VCrB4 (space group R3m) by r2SCAN → shear modulus μ 242.5 GPa, E 556 GPa
Ti2MnCo (space group Fm-3m), no spin by r2SCAN → shear modulus μ 101 GPa, E 259 GPa
Cr3Si (space group Pm-3n) by PBE → shear modulus μ 154.9 GPa, E 384 GPa; vs measured: shear modulus 137 GPa, Young's modulus 350 GPa
Yb3CdIn2 (space group P-3m1) by r2SCAN → shear modulus μ 20.9 GPa, E 54 GPa
monoclinic SrCa₂TeO₆ (space group P2₁/c, No. 14), no spin by r2SCAN → shear modulus μ 60 GPa, E 153 GPa
Hg2SnSe4 (space group P-42m) by r2SCAN+rVV10 → shear modulus μ 13.5 GPa, E 35.9 GPa
tetragonal PaBr₄ (protactinium(IV) bromide) (space group I4₁/amd, No. 141) by r2SCAN → shear modulus μ 17.3 GPa, E 44 GPa
GdPtCd (space group P-62m) by r2SCAN → shear modulus μ 31 GPa, E 84 GPa